Pt(111) clean surface, reaction SiMe3* → SiMe2* + Me* (further dissociation; following SiMe3(NMe2) → SiMe3* + NMe2*; the grafted Si is bonded to one Pt of the surface), in-plane supercell area 1.07 nm² | r2SCAN+rVV10 (remark: its electronic state is in doubt) | Bader charge of the reacting Pt atom at the transition state -0.06 e | Bader charge of the reacting Si atom at the transition state 2.63 e | Bader charge of the reacting C atom at the transition state -0.65 e
unsupported (101) slab of rutile TiO2 (space group P42/mnm) containing 6 cation layers, 3 adsorbed H2O per face in a 2×1 cell (50 Å²) | r2SCAN+rVV10 (remark: not checked against measurements; these methods wrongly put other TiO2 phases below rutile) | total energy referenced to the bulk P42/mnm rutile phase and isolated H2O molecules (T = 0 K) 13.4 meV per cation